Calculated properties

At the transition-state theory with Eckart tunneling on PBE0-D3(BJ)//ωB97X-D3(BJ) level, the gas-phase reaction CH3CH2OH + Si(NH2)(OSiH3)3 → NH3 + Si(OSiH3)3(OCH2CH3) (second reactant: a molecular model of an amino group on oxide; surface modeled: silicon oxynitride) (remark: not checked against measurements) shows a log10 of the high-pressure-limit rate constant (cm³ molecule⁻¹ s⁻¹) at 100 °C of -24.5, a log10 of the high-pressure-limit rate constant (cm³ molecule⁻¹ s⁻¹) at 200 °C of -22.9, a log10 of the high-pressure-limit rate constant (cm³ molecule⁻¹ s⁻¹) at 300 °C of -21.9 and a log10 of the high-pressure-limit rate constant (cm³ molecule⁻¹ s⁻¹) at 400 °C of -21.1.
According to ωB97X-D3(BJ), gaseous BBr2I⁺ (doublet, cation of: dibromoiodoborane) has an E_ZPE of 0.151 eV.
According to r2SCAN+rVV10, the etch step (*Ge)2(*GeF)SiF + HF(g) → (*Ge)2SiF2 + *GeHF (HF breaking the Si-Ge dimer bond) on Si0.5Ge0.5(100) (2×1) reconstruction with one F on each atom of the dimers (at a site where one Si atom starts bonded to F at 1.59, Ge at 2.38, Ge at 2.39, Ge at 2.46 Å, 1.22 nm² cell) (remark: not checked against measurements; one random arrangement of the alloy) has an E_ads before reaction (negative = bound) of -0.47 eV and an E(product) − E(separated reactants) of -1.74 eV.
According to rev-vdW-DF2//r2SCAN+rVV10, the reaction MoOF4 → MoOF3* + F* (opening one of the surface's Si-Si bonds) on Si(100)-(2×1), with one H on each dimer atom (1.18 nm² cell) (remark: r2SCAN+rVV10 missed its lab check on barriers; a lower path may exist; a spin crossing wasn't calculated; a structure isn't fully relaxed; an electron probably moves on adsorption) has a reaction barrier from the adsorbed state of 1.24 eV.
According to r2SCAN (VASP), Sn_Ga at the (111) intrinsic stacking fault in gallium phosphide (GaP) (F-43m) (charge +1) has a Bader charge on Sn at the site closest to the fault plane of 1.0 e, a minimum Sn–P separation for the site nearest the fault plane of 2.498 Å, an off-center displacement of Sn at the site closest to the fault plane of 0.00 Å, a Bader charge of Sn far from the fault of 1.0 e, a shortest Sn–P bond length far from the fault of 2.496 Å and a distance of the Sn atom from its ideal site in the bulk-like region far from the fault of 0.00 Å.
According to rev-vdW-DF2//r2SCAN+rVV10, the reaction O-H* + CoCp(CO)2 → O-Co(CO)2* + CpH (CoCp(CO)2 = dicarbonyl(cyclopentadienyl)cobalt) at a full inhibitor layer of bis(dimethylamino)dimethylsilane (bound by SiMe2(NMe2)2 + H* → SiC4H12N* + C2H7N; 0.7 per nm²) on methylated a-SiO2 (SiOCH model) with 2.8 Si-CH3 and 1.4 OH per nm² (1.45 nm² cell) (remark: not checked against measurements; one patch of a glass that a learned potential made; the slab may have a lower form) has an ETS relative to the separated reactants of 1.51 eV, a reaction barrier from the adsorbed state of 2.02 eV, an inhibitor-induced shift in transition-state energy (inhibited minus uninhibited surface, each at its best site) of 0.39 eV, a ΔE, separated reactants → adsorbed products of 1.08 eV and a net reaction energy with reactants and products at infinite separation of 2.06 eV.
According to r2SCAN-D4/SMD//B3LYP-D4, the aqueous cleavage of the Al-O bond of Al(OH)F(H2O)-OAl(OH)2(H2O) (a cluster model of Al2O3) by HF2⁻ (3 further explicit waters, etchant at 1 mol/L, a path on which the metal first binds the new group) (remark: this method missed its lab check; includes the metal's uptake of water; the metal may hold too few waters; forms with a further bridge, which can be much lower, were left out) has a relative Gibbs energy of the post-reaction complex (25 °C, separated reactants as zero) of -67.8 kJ mol⁻¹.
According to scalar-relativistic r2SCAN, an isolated He⁰–Ni⁰ atom pair (lowest electronic state found) has an energy of the second-lowest electron configuration found relative to the lowest at r = 1.8 Å of 0.14 eV, an energy of the second-lowest electron configuration found relative to the lowest at r = 2 Å of 0.14 eV, an energy of the second-lowest electron configuration found relative to the lowest at r = 2.2 Å of 0.09 eV, an energy of the second-lowest electron configuration found relative to the lowest at r = 2.4 Å of 0.06 eV, an energy of the second-lowest electron configuration found relative to the lowest at r = 2.6 Å of 0.04 eV and an energy of the second-lowest electron configuration found relative to the lowest at r = 2.8 Å of 0.03 eV.
At the HSE06 level, a nitrogen self-interstitial in gallium nitride (GaN) (charge +1, spin 1, about Cs symmetry, nucleus: Ga with 4 N at 1.96 Å, 2.91 Å from the atom with the most spin) (remark: the isotropic part lacks core polarization) shows a ⁶⁹Ga isotropic hyperfine coupling of -8.88 MHz and an anisotropic part (A∥ − a_iso)/2 of the ⁶⁹Ga hyperfine interaction of 0.66 MHz.
According to transition-state theory on rev-vdW-DF2//r2SCAN+rVV10, the reaction Ru(C6H6)(chd) → Ru(chd)* + C6H6* (Ru(C6H6)(chd) = (benzene)(1,3-cyclohexadiene)ruthenium) on bare Co(0001) (0.84 nm² cell, gas at 10 Pa) (remark: this method missed its lab check on sticking probabilities; a higher saddle may lie on the way; crowded by its periodic images; the saddle may be that of another motion) has a lg(k_rev/s⁻¹), T = 250 °C of 2.8.
At the harmonic transition-state theory on r2SCAN+rVV10//rev-vdW-DF2 level, *SiH3CH3 → *SiH2CH3 + *H on t-MoSi2(112) (tetragonal phase, Si-terminated) (remark: the same calculation in rev-vdW-DF2 missed its lab check on barriers) shows a log10 kf(200 °C) in s⁻¹ of 8.4, a log10 kf(300 °C) in s⁻¹ of 9.0, a log10 kf(400 °C) in s⁻¹ of 9.3, a base-10 logarithm of the per-site reverse rate constant in s⁻¹ at 300 °C and unit coverages of -0.8 and a log10 of the reaction probability per gas-surface collision at 300 °C of -3.2.
At the rev-vdW-DF2//r2SCAN+rVV10 level, the reaction [C4H10O3P]* + Ru(chd)(CO)3 → [C4H10O3P]Ru(chd)(CO)2* + CO (Ru(chd)(CO)3 = tricarbonyl(1,3-cyclohexadiene)ruthenium) at a full inhibitor layer of butylphosphonic acid (bound by BuPO3H2 → PC4H10O3* + ½ H2; 5.6 per nm²), less one molecule per cell, on bare TiN(100) surface (1.78 nm² cell) (remark: not checked against measurements; from a constrained structure, not a true saddle) shows an ETS relative to the separated reactants of 4.20 eV and a reaction barrier from the adsorbed state of 4.67 eV.
At the scalar-relativistic r2SCAN level, an isolated P⁰–Ar⁰ atom pair (lowest electronic state found, spin-unrestricted) shows a net number of unpaired electrons at 1 Å of 1, a net number of unpaired electrons at 1.1 Å of 1, a net number of unpaired electrons at 1.2 Å of 1, a net number of unpaired electrons at 1.3 Å of 1, a net number of unpaired electrons at 1.4 Å of 1 and a net number of unpaired electrons at 1.5 Å of 1.
At the r²SCAN level, an O atom (bonded to 1 Ga and 2 Zn; 2.73 Å from the defect) at an O vacancy holding two H (charge +2; as one H on metal and a hydroxyl; the missing O was bonded to 4 Zn; nearest metals Zn at 2.0 Å, Zn at 2.3 Å, Zn at 2.3 Å, Zn at 2.3 Å and Zn at 3.5 Å) in In-Ga-Zn oxide (amorphous, 1:1:4 metal atomic ratio) (remark: such values missed their lab check; a learned potential made the glass) shows a ¹⁷O C_Q of 4.76 MHz and a quadrupole asymmetry parameter η of 0.59.
At the ωB97X-D3(BJ) level, the product complex of the gas-phase ligand exchange GeCl4 + Al(N(CH3)2)3 → GeCl3N(CH3)2 + Al(N(CH3)2)2Cl (singlet) shows a r_Al–Cl (bond formed during the reaction) of 2.12 Å and a MBO(Al–Cl) for the bond formed during the reaction of 1.17.
According to BEEF-vdW on rescaled rev-vdW-DF2 geometries, the Si-terminated CoSi2(111) slab with H substituted at one Si site 1.5 Å below the surface (H sits at the side of the vacancy, whose formation is included) (remark: the same calculation in rev-vdW-DF2 missed its lab check on pure metals; the thin clean slab is slightly more stable with its upper planes slid; metastable, as the impurity lies lower away from the site) has a substitution energy (H taken from gaseous ½ H2, Si returned to solid Si) of 2.26 eV and an E_segr from a like site at 6.1 Å depth to this site (negative if exothermic) of 0.09 eV.
At the PW6B95-D3(BJ)//ωB97X-D3(BJ) level, the reactant complex of the gas-phase reaction CoCp(CO) + Si(OH)(NH2)3 → CoH(OSi(NH2)3)Cp(CO) (triplet; second reactant: a molecular model of a silanol on nitride; surface modeled: silicon nitride) (remark: not checked against measurements) shows a ΔH(298 K) relative to separated reactants of -60.9 kJ mol⁻¹.
According to PBE0-D3(BJ)//ωB97X-D3(BJ), the gas-phase ion-pair formation e⁻ + disilazane → SiH3NHSiH2⁺ + H⁻ + e⁻ (remark: not checked against measurements) has a thermochemical threshold Eth(0 K) of 9.79 eV.
According to r2SCAN+rVV10, In-doped layered hexagonal Al0.75Sc0.25N (16.7% of cation sites, layers held flat) (stress-free, one quasi-random Al28Sc12In8N48 cell) has an ECN(Al) of 4.3, an average first-shell bond length of Al of 1.976 Å, an ECN(In) of 4.8, an average first-shell bond length of In of 2.171 Å, an ECN(Sc) of 4.8 and an average first-shell bond length of Sc of 2.120 Å.
According to r²SCAN, an O atom (bonded to 3 In and 1 Zn; 2.99 Å from the defect) at interstitial H (charge -1; as a hydroxyl; nearest metals Zn at 2.5 Å, Zn at 2.6 Å, In at 2.7 Å, In at 2.9 Å and Zn at 2.9 Å) in amorphous In-Ga-Zn oxide (In:Ga:Zn = 2:1:3) (remark: such values missed their lab check; a learned potential made the glass; it may ionize in a larger cell; metals trap two of the electrons, and in HSE06 such forms are almost never as stable as charge +1) has a ¹⁷O C_Q of -2.45 MHz and a quadrupole asymmetry parameter η of 0.77.
According to LAK + Boltzmann transport with a constant mean free path, LiLaBi2 (P4/nmm) (r2SCAN structure) (remark: not checked against measurements; without dispersion, so weakly bound layers or chains may lie too far apart) has a transverse orbital magnetoresistance ratio averaged over three axes for field times mean free path of 100 T nm of 2.6 %, a transverse orbital magnetoresistance ratio averaged over three axes for field times mean free path of 1000 T nm of 68 %, a longitudinal orbital MR (three-axis average, field × mean free path = 100 T nm) of 1.5 % and a longitudinal orbital MR (three-axis average, field × mean free path = 1000 T nm) of 26 %.
At the HSE06 on r2SCAN geometries level, an O atom (bonded to 1 Ga and 3 Zn; 3.35 Å from the defect) at interstitial H (charge -1; as a hydroxyl; nearest metals Ga at 2.4 Å, Ga at 2.5 Å, Ga at 2.7 Å, In at 2.8 Å and Ga at 2.9 Å) in InGaZnO4 in the amorphous state (remark: such values missed their lab check; a learned potential made the glass; it may ionize in a larger cell; metals trap two of the electrons, and in HSE06 such forms are almost never as stable as charge +1) shows a ¹⁷O C_Q of -3.36 MHz.
At the HSE06+rVV10 on r2SCAN+rVV10 geometries level, one Ta atom on free-standing monolayer h-BN with a V_B + 3 O complex (single B vacancy, 3 rim atoms replaced by O) (remark: the same calculation in r2SCAN+rVV10 missed its lab check) shows a maximum binding energy over all sites, relative to the free atom (positive = bound) of 1.96 eV, an energy at the penetration transition state, referenced to the free atom of -0.15 eV, an energy of the most strongly bound site measured from the adatom state on the pristine sheet of -1.28 eV and a transition-state energy of through-layer migration, adatom on the pristine layer as reference of 0.53 eV.
At the DD-RSH-CAM level, an interstitial molybdenum atom in gamma-indium monoselenide (R3m) (remark: a lower state may be missing; a further charge may be stable; this method missed its lab check) shows a minimum stable charge q_min of 0.00 e.
At the transition-state theory on RPBE with PBEsol's prefactor level, an isolated Al adatom at the A-type step (square microfacet) of Ru(0001) (remark: the same calculation in r2SCAN+rVV10 missed its lab check on barriers; the prefactor is assumed, and may be tenfold off) shows an exchange rate per path for step descent at 25 °C of 71000 s⁻¹, an exchange rate per path for step descent at 100 °C of 2.5e+06 s⁻¹, an exchange rate per path for step descent at 250 °C of 1.5e+08 s⁻¹ and an exchange rate per path for step descent at 400 °C of 1.4e+09 s⁻¹.
At the r2SCAN-D4//ωB97X-D3(BJ) level, the gas-phase dissociation SnCpMe3 → SnCpMe2 + CH3 (remark: not checked against measurements) shows a bond strength (BDE, 0 K) of 2.58 eV.
At the PBE0-D3(BJ)/SMD//B3LYP-D4 level, the attack of aqueous F⁻ on the oxide of SiGe (modeled by the Si(OH)3-OGe(OH)3 cluster) with rupture of the Si–O bond (3 further explicit waters, etchant at 1 mol/L, associative path) (remark: this method missed its lab check) shows a G_rel of the reactant complex (RC) at 25 °C, with the infinitely separated reactants set to zero of -2.8 kJ mol⁻¹, an activation free energy from the separated reactants to the first transition state (Si–F bond formation) at 25 °C of 36.7 kJ mol⁻¹, a free energy of the adduct intermediate relative to the isolated reactants at 25 °C of 15.1 kJ mol⁻¹, a Gibbs energy of the Si–O cleavage transition state (TS2) at 25 °C measured from the reactants at infinite separation of 49.9 kJ mol⁻¹ and a relative Gibbs energy of the post-reaction complex (25 °C, separated reactants as zero) of 14.7 kJ mol⁻¹.
According to scalar-relativistic r2SCAN, an isolated pair of neutral Ni and As atoms (lowest electronic state found, positive if the As end is positive) has a dipole moment with the atoms 0.6 Å apart of 2.02 D, a dipole moment with the atoms 0.7 Å apart of 0.68 D, a dipole moment with the atoms 0.8 Å apart of -0.27 D, a dipole moment with the atoms 0.9 Å apart of -0.82 D, a dipole moment with the atoms 1 Å apart of 1.12 D and a dipole moment with the atoms 1.1 Å apart of 0.58 D.
According to HSE06, gallium-site tungsten in ordered Ga0.125Al0.875N (Cm) (an ordered alloy) has a ZPL (e⁻ capture at q = +2) of 3.03 eV, a Franck-Condon shift dFC for capture of an electron by a center of charge +2 of 0.78 eV, a ⟨ħω⟩ (e⁻ capture, initial q = +2) of 95 meV, a S (Huang–Rhys, lower bound) for e⁻ capture at q = +2 of 8.2, a classical energy barrier to non-radiative electron capture by the defect in charge state +2 of 1.62 eV and an emission maximum assuming radiative electron capture by a center of charge +2 of 2.25 eV.
At the HSE06 on r2SCAN geometries level, an In atom (bonded to 5 O at 2.05 to 2.24 Å) in In2O3 in the amorphous state (defect-free, quenched sample 1) (remark: such values missed their lab check, which had only other elements; a learned potential made the glass) shows a C_Q(¹¹⁵In) of -294 MHz.
According to r2SCAN-D4//ωB97X-D3(BJ), the gas-phase electron-impact dissociative ionization CF3COOH + e⁻ → CF3CO2⁺ (weakly bound complex) + H + 2e⁻ (parent molecule: trifluoroacetic acid) has a thermochemical threshold Eth(0 K) of 12.17 eV.
According to scalar-relativistic MP2, an isolated Li⁰–Ru⁰ atom pair (lowest electronic state found, head-on collision, by centre-of-mass energy) (remark: not checked against measurements) has a distance of closest approach r0 at E = 1000 eV of 0.3198 Å and a distance of closest approach r0 at E = 3000 eV of 0.1861 Å.